WSTe in P-3m1, #164, atomically thin sheet, 1 layer thick by PBE+D3(BJ) → mean electron mass 0.62 m_e
cesium bismuth antimonide Cs12Bi3Sb in Pm-3m, #221 by PBE (remark: doubtful: the gap is so narrow that the bands may be inverted) → mean electron mass 0.11 m_e
lead bromide PbBr2 in Pnma, #62 by r2SCAN+rVV10 → mean electron mass 0.43 m_e
Si3GeSn2 in Imm2 by PBE (remark: doubtful: the gap is so narrow that the bands may be inverted) → mean electron mass 0.25 m_e
Y2GaN3 in R3 by PBEsol → mean electron mass 0.32 m_e
Hf2O2STe in P2_1, #4 by LDA → mean electron mass 0.93 m_e
In2TeS2 in Cc by PBEsol → mean electron mass 0.13 m_e
InGa2Al2As4P in Cm, #8 by PBE → mean electron mass 0.06 m_e
alpha-MgCl2 in R-3m by PBE+D3(BJ) → mean electron mass 0.38 m_e
Mg3SiO5 in P4/nmm, #129 by PBE → mean electron mass 0.37 m_e
indium gallium aluminum arsenide InGaAlAs3 in Cm, #8 by PBEsol (remark: doubtful: the gap is so narrow that the bands may be inverted) → mean electron mass 0.02 m_e
Be3ZnSTe3 in R3m, #160 by r2SCAN+rVV10 (remark: doubtful) → mean electron mass 0.32 m_e
Cd3HgS2Se2 in Cm, #8 by PBE → mean electron mass 0.04 m_e
GeAs, atomically thin sheet by WC (remark: doubtful) → mean electron mass 0.15 m_e
SnGeTi2O8 in P3 by LDA+U → mean electron mass 1.57 m_e
PbGeO2 in Pc, #7 by LDA → mean electron mass 0.59 m_e